First-principles data

Crystal  Space group  Case  Functional  Remark  γ$_{surf}$ [J m-2]
VW2Si6  I4/mmm  (110) surface, 9.0 Å film  r2SCAN+SOC  -  2.34
(0 1 0)-oriented AgCdInS$_3$ surface  Cm, no. 8  6.1 Å film  HISS  doubtful: it includes the strain energy of another functional's geometry  0.47
(0 1 0)-oriented FeTa$_2$O$_6$ surface  C2/m, no. 12  7.5 Å film  r2SCAN+rVV10  doubtful: it includes the strain energy of another functional's geometry  1.20
(1 1 0)-oriented Ni$_3$CuAl$_2$ surface  P4/mmm, no. 123  6.1 Å film  r2SCAN+rVV10  -  2.01
(1 0 0)-oriented Ti$_4$TaN$_4$ surface  I4/m, no. 87  13.3 Å film  MACE-MPA-0 (machine-learned potential)  -  2.06
(0 0 1)-oriented Ta$_8$Pt surface  Fmmm, no. 69  13.6 Å film  DFT-PBEsol  -  2.99
(1 0 1)-oriented NiAuSn$_4$ surface  P4/mmm, no. 123  7.4 Å film  DFT-r2SCAN  -  0.42
(1 1 0)-oriented VPt surface  P4/mmm, no. 123  13.2 Å film  DFT-r2SCAN  -  2.85
(1 0 1)-oriented TlSe-type KInS$_2$ surface  I4/mcm, no. 140  12.6 Å film  DFT (LDA)  doubtful: it includes the strain energy of another functional's geometry  0.52
(1 0 0)-oriented MoCoNi$_2$Si$_5$ surface  Imm2, no. 44  3.8 Å film  DFT-r2SCAN  -  1.75
(11-20)-oriented CaZnGe surface  P6$_3$/mmc, no. 194  6.4 Å film  HSE12  doubtful: it includes the strain energy of another functional's geometry  1.17
(1 1 0)-oriented KNa$_2$Sb surface  Fm-3m, no. 225  10.9 Å film  DFT-PBEsol  -  0.37
(1 0 0)-oriented TaV$_2$Co$_5$ surface  I4/mmm, no. 139  3.6 Å film  DFT-HSE06  doubtful: it includes the strain energy of another functional's geometry  2.93
(11-20)-oriented PdGaO$_2$ surface  R-3m, no. 166  7.3 Å film  SevenNet-0 (machine-learned potential)  -  0.83
(1 0 0)-oriented Sc$_4$Bi$_2$O surface  I4/mmm, no. 139  8.6 Å film  DFT-r2SCAN  -  1.06
Mg2C  Fm-3m  (111) surface, 12.5 Å film  DFT (LDA)  -  0.94